Simulation summary

## ordered Zr₀.₇₅Ti₀.₂₅O₂ (I-42m)
crystal optics for second-harmonic generation (r2SCAN's bands, shifted to HSE06's gap) results
short-wavelength phase-matching limit of the SHG output: 318 nm
double refraction for 1064 nm light: 0.123
birefringent walk-off at the best phase-matching orientation for a 1064 nm pump: 3.1 degrees

## Rb₃Ta(O₂)₄ (I-42m)
crystal optics for second-harmonic generation (r2SCAN's bands, shifted to HSE06's gap) results
short-wavelength phase-matching limit of the SHG output: 637 nm
double refraction for 1064 nm light: 0.010